FeTaTi2 [P4/mmm] / HSE06 hybrid DFT (remark: doubtful: it includes the strain energy of another functional's geometry) / formation enthalpy: 0.06 eV/atom
Al2IrMn2PtRh2 [P-4m2] / HSE06 hybrid DFT / formation enthalpy: -1.00 eV/atom
SrAuP [P-6m2] / HSE06 hybrid DFT (remark: doubtful: it includes the strain energy of another functional's geometry) / formation enthalpy: -0.96 eV/atom
Cd2Hg2SeTe3 [P3m1] / MACE-MPA-0 (machine-learned potential) / formation enthalpy: -0.34 eV/atom